DFT results

We ran HSE06 on the (Zn_{Ga}–v_{Ga}) defect complex in alpha-GaN (charge -1, spin 3/2, about C1 symmetry, nucleus: Ga with 4 N at 1.93 to 1.95 Å, 3.86 Å from the atom with the most spin) (remark: the isotropic part lacks core polarization) and found that its principal ⁶⁹Ga hyperfine value (smallest in size) is -32.4 MHz, its principal ⁶⁹Ga hyperfine value (middle in size) is -33.0 MHz and its principal ⁶⁹Ga hyperfine value (largest in size) is -33.9 MHz.